DFT results

gaseous TaCl5(NCMe)⁺, doublet, cation of: (acetonitrile)pentachlorotantalum by ωB97X-D3(BJ) → zero-point energy 1.480 eV
gaseous Ru(EtCp)(CO)2, name: dicarbonyl(ethylcyclopentadienyl)ruthenium by ωB97X-D3(BJ) → zero-point energy 4.329 eV
gaseous InBr3, name: indium tribromide by ωB97X-D3(BJ) → zero-point energy 0.065 eV
gaseous SO2F2, name: sulfuryl fluoride by ωB97X-D3(BJ) → zero-point energy 0.435 eV, lowest harmonic vibrational frequency 383 cm-1, highest harmonic frequency ω_max 1536 cm-1